crystal & symmetry & system & theory & result \\
\hline
rhombohedral Ti$_2$CSb & R$\bar{3}$m & boron-on-carbon substitution, 1 in 7 & LDA+SOC & density of states N(E) averaged over approximately E$_F$ ± 0.4 eV 0.816 states/eV per atom \\
Pd5Ge & C2/m & (110) surface, 8.9 Å film & r2SCAN meta-GGA & WF 4.95 eV \\